Simulation summary

SiC [No. 186], 4H, uniaxial compressive stress along [0001]; r2SCAN; elastic modulus E in the small-strain limit 570 GPa
InP [No. 216], tensile loading in the [100] direction, uniaxial stress state; r2SCAN; elastic modulus E in the small-strain limit 60 GPa
Al₂O₃ [No. 167], corundum structure, uniaxial tension along [101̄0], all other stress components relaxed; r2SCAN; elastic modulus E in the small-strain limit 433 GPa
TaN [No. 187], WC-type phase, stretched in the [0001] direction under uniaxial stress conditions; r2SCAN; elastic modulus E in the small-strain limit 812 GPa
NiSi [No. 62], MnP-type, b < a < c, uniaxial tension along [110], all other stress components relaxed; r2SCAN; elastic modulus E in the small-strain limit 309 GPa
MoP [No. 187], WC-type phase, stretched in the [21̄1̄0] direction under uniaxial stress conditions; r2SCAN; elastic modulus E in the small-strain limit 302 GPa